Calculated properties

compound	symmetry	system	theory	result
trigonal PaFr₂F₆	P3̄m1	-	r²SCAN	effective mass of electrons 8.00 mₑ
TaVF6	R-3m	-	r2SCAN+U	average on-site plus induced spin moment μ_s per Ta 1 Bohr magnetons; average on-site plus induced spin moment μ_s per V 3 Bohr magnetons
monoclinic NbEu₃O₆	P2₁/c	europium-151 Mössbauer spectra	r²SCAN	average isomer shift relative to EuF₃ -7.4 mm/s
rhombohedral ZnPt₃B	R3̄m	-	r²SCAN	DOS at E_F 0.17 per eV per atom
Sc5Cu3	P4/mmm	-	r²SCAN	3d-projected local density of states at the Fermi level per eV per scandium atom 0.94; 3d-projected local density of states at the Fermi level per eV per copper atom 0.12
tetragonal GaPtPdTi	I4̄m2	-	r²SCAN	Ti-site V_zz 1.77 ×10²¹ V/m²; electric field gradient asymmetry η at the titanium nucleus 0.00; Ti NQCC (absolute value) 10.5 MHz; highest ν_NQR(Ti) 2.26 MHz; Pd-site V_zz 2.71 ×10²¹ V/m²; electric field gradient asymmetry η at the palladium nucleus 0.00
monoclinic Ag₂Rb₃CsAs₂	Pm	-	r2SCAN+rVV10 shifted to the HSE06 gap	zero-frequency electronic refractive index 2.55; ion-clamped dielectric constant 6.52; refractive index at a wavelength of 589 nm 3.21; long-wavelength refractive-index anisotropy 0.361; double refraction for 589 nm light 0.860; direct absorption edge (α = 1 μm⁻¹) 2.04 eV
orthorhombic CuPtLa₂	Pmc2₁	-	r²SCAN	La 5d electron count per atom (filled states) 2.2; La 5d-band center vs. E_F (occupied states) -2.14 eV; La 4f electron count per atom (filled states) 0.2; La 4f-band center vs. E_F (occupied states) -2.15 eV; Pt 5d electron count per atom (filled states) 8.9; Pt 5d-band center vs. E_F (occupied states) -3.48 eV
VFeIrGa	F-43m	-	r²SCAN	interband ε_2 at 0.5 eV 52; interband ε_2 at 0.75 eV 46; interband ε_2 at 1 eV 39; interband ε_2 at 1.25 eV 37; interband ε_2 at 1.5 eV 31; interband ε_2 at 2 eV 27
rhombohedral Al₂Au₄CuLa	R3̄m	-	r²SCAN	free-carrier plasma energy without interband screening 5.33 eV; lowest principal unscreened plasma frequency 3.29 eV; lowest plasmon energy ħω_pl 12.11 eV; localized surface plasmon resonance quality factor −ε_1/ε_2 at 633 nm 0.67; solar absorptance at zero transmittance 31 %; visible transmittance T_vis at a film thickness of 10 nm 29 %
Hf4MnZn3	P4/mmm	-	r²SCAN	mean Bader charge on hafnium atoms 1.13 e; mean Bader charge on manganese atoms -1.29 e; mean Bader charge on zinc atoms -1.08 e
cubic InAuNi₄	F4̄3m	-	r²SCAN	site-projected magnetic moment of Ni 0.43 Bohr magnetons